First-principles data

formula	case	functional	remark	log10 of the reaction probability per collision from the gas (300 °C, if the layer doesn't block it)
CH₃CH₂OH* → CH₃CHOH* + H*, Rh(111), 2.5 Me-amd nm⁻² precoverage	1.57 nm² cell, Me-amd: N,N'-dimethylacetamidinate	harmonic transition-state theory on RPBE//rev-vdW-DF2	any barrier to entering the layer is left out	-15.3
dissociation of adsorbed HCOOH into adsorbed CHOH and O on CH₂CHCH₂-precovered Mo(321) (2.7 CH₂CHCH₂ per nm²)	1.11 nm² cell	harmonic transition-state theory on RPBE//rev-vdW-DF2	any barrier to entering the layer is left out	-3.0
the reaction HI* → H* + I* on Ru(0001) precovered with 1.3 hfac per nm²	1.59 nm² cell, hfac: hexafluoroacetylacetonate	harmonic transition-state theory on rev-vdW-DF2	this method missed its lab check on clean surfaces' barriers; any barrier to entering the layer is left out; the saddle is mainly another motion than the bond's breaking	0.0
H₂O* → OH* + H* step on the (211) facet of Ir precovered with 1.6 hfac per nm²	1.82 nm² cell, hfac: hexafluoroacetylacetonate	harmonic transition-state theory on optB88-vdW//rev-vdW-DF2	the same calculation in rev-vdW-DF2 missed its lab check on clean surfaces' barriers; any barrier to entering the layer is left out	-1.2